crystal  space group  theory  electronic density of states near the Fermi level (within about 0.2 eV) [states/eV per atom]
SnCd4SeTe4  I4/mmm  r2SCAN  0.213